DFT results

| crystal | case | theory | remark | result |
|---|---|---|---|---|
| SiO2 (amorphous, 4.1 surface OH per nm²) | surface Si atom (bonded to 3 O, and to Si of the adsorbate; 3.4 Å below the adsorbate-free surface's top heavy atom) beside reacted SiH2 (inserted into a surface Si-O bond), adsorbate coverage of 0.69 per nm² | HSE06 ΔSCF on r2SCAN+rVV10 geometries | its lab check passed, but had no case like this; one small patch, and a learned potential made the glass; the surface is metastable, as it has a lower form; other products may be lower | Si 2p3/2 core ionization energy (relative to the vacuum level of the surface with no adsorbate, calibrated using one experimental peak) 108.11 eV; E_B(Si 2p3/2) − E_B(substrate Si 2p3/2) -0.81 eV |
| bare Si(100), with buckled dimers (p(2×2)) | surface Si atom (bonded to 3 Si, and to Ga of the adsorbate; 0.4 Å below the adsorbate-free surface's top heavy atom) beside intact adsorbed GaCl3, coverage 0.85 per nm² | r2SCAN ΔSCF on r2SCAN+rVV10 geometries | its lab check passed, but had no case like this; partly dissociated, with a bond stretched by over 18%; at best metastable, as a reacted form is lower | Si 2p3/2 core ionization energy (relative to the vacuum level of the surface with no adsorbate, calibrated using one experimental peak) 104.79 eV; E_B(Si 2p3/2) − E_B(substrate Si 2p3/2) 0.54 eV; Si 2p3/2 BE shift from the substrate line (initial-state part only) 0.57 eV; Si 2p3/2 XPS shift due to final-state effects, measured from the substrate's own peak -0.03 eV |